DFT results

Formula & Space group & System & Method & Remark & Result \\
\hline
CuAl$_{2}$ & I4/mcm & random distribution of Mo on the Al sublattice, 2.9 per 100 lattice sites, or 4% of the Al sites, atoms at rest, averaged over directions & PBEsol + Kubo-Greenwood & - & residual resistivity ρ$_{0}$ 49.9 μΩ-cm; concentration-normalised residual resistivity of the defects 17 μΩ cm per % of sites \\
Ru & P6$_{3}$/mmc & random distribution of Zn on the Ru sublattice, 6.2 per 100 lattice sites, atoms at rest, averaged over directions & PBEsol + Kubo-Greenwood & - & residual resistivity ρ$_{0}$ 36.9 μΩ-cm; concentration-normalised residual resistivity of the defects 5.9 μΩ cm per % of sites \\
amorphous phase of Ir$_{35}$Ti$_{65}$ & - & melt-quenched, atoms at rest & PBEsol + Kubo-Greenwood & the same calculation in r2SCAN missed its lab check on glasses; a learned potential made the glass & residual resistivity 162 μΩ-cm \\
NiAl & Pm$\bar{3}$m & random distribution of Hf on the Al sublattice, 2.8 per 100 lattice sites, or 6% of the Al sites, atoms at rest, averaged over directions & PBEsol + Kubo-Greenwood & - & residual resistivity ρ$_{0}$ 20.4 μΩ-cm; concentration-normalised residual resistivity of the defects 7.2 μΩ cm per % of sites \\
Ir & Fm$\bar{3}$m & random distribution of Pt on the Ir sublattice, 25.0 per 100 lattice sites, atoms at rest, averaged over directions & PBEsol + Kubo-Greenwood & spin-orbit coupling, which is left out, would probably raise it & residual resistivity ρ$_{0}$ 12.9 μΩ-cm; concentration-normalised residual resistivity of the defects 0.52 μΩ cm per % of sites \\
NiSi & Pnma & randomly placed Al atoms on Si sites, 3.1 per 100 lattice sites, or 6% of the Si sites, atoms at rest, averaged over directions & LDA + Kubo-Greenwood on PBEsol geometries & the extrapolation to zero broadening is over 20% unsure & residual resistivity ρ$_{0}$ 6.6 μΩ-cm; concentration-normalised residual resistivity of the defects 2.1 μΩ cm per % of sites \\